Simulation summary

We ran PET-OMat-S (machine-learned potential) on neutral antisite gold on the copper sublattice in Mg2AuCu3 (R-3m, #166) (biaxial ε∥ = -0.75% in (0001) ({111} in cubic indices), 24 atoms/cell, μi from the pure elements) and found that its formation energy is -0.3 eV.

We ran GGA-PBE on a neutral missing antimony atom (site 1 of 2) in GeSb2SeTe3 (R3m, #160) (28-site supercell, all Δμ = 0 relative to the elemental phases) (remark: doubtful: it includes the strain energy of another functional's geometry) and found that its formation energy is 1.4 eV.